Calculated properties

Ti$_{4}$RuAlC$_{2}$ (P-6m2, no. 187)
functional: MS1
formation energy: -0.67 eV per atom

1T-TiTe$_{2}$
functional: rev-vdW-DF2
formation energy: -0.72 eV per atom
experiment: formation enthalpy = -50.9 kcal/mol

AlCrNi$_{2}$C (P4/mmm, no. 123)
functional: r2SCAN meta-GGA
formation energy: -0.15 eV per atom

Sn$_{3}$Si$_{3}$C$_{4}$Ge$_{2}$ (Pmm2, no. 25)
functional: BEEF-vdW
formation energy: 0.30 eV per atom

LaZnGe (P63/mmc)
functional: r2SCAN meta-GGA
formation energy: -0.79 eV per atom

Ag$_{2}$CaBr$_{4}$ (C2/m, no. 12)
functional: vdW-DF
formation energy: -1.40 eV per atom

Fe$_{2}$WCSn (P4/mmm, no. 123)
functional: HSE06 hybrid DFT
formation energy: 0.25 eV per atom

B$_{2}$O$_{3}$-I
functional: DFT (PBEsol)
formation energy: -2.45 eV per atom
experiment: formation enthalpy = -1273.5 kJ/mol (hexagonal, 298 K)